Simulation summary

According to r2SCAN+rVV10, monoclinic Cd2ZnTe3 in Cc has a bulk modulus B_0 of 46 GPa. According to r2SCAN meta-GGA, rhombohedral Na2CaAu3As3 in R-3c has a bulk modulus B_0 of 53 GPa. At the r2SCAN meta-GGA level, BaSrZrTiN4 in P4mm shows a bulk modulus B_0 of 118 GPa. At the r2SCAN meta-GGA level, γ-Nb4N3 in I4/mmm shows a bulk modulus B_0 of 301 GPa. At the r2SCAN+U level, orthorhombic NaV2O4 in Pmmn shows a bulk modulus B_0 of 86 GPa. According to DFT (PBEsol), Ta3AsS6 in P63/mcm has a bulk modulus B_0 of 69 GPa. At the r2SCAN+D4 level, Ta2VO3(AsO4)3 in P-1 shows a bulk modulus B_0 of 74 GPa. At the DFT (PBEsol) level, tetragonal ordered Hf0.5Zr0.5Fe2Si in P4/mmm shows a bulk modulus B_0 of 226 GPa.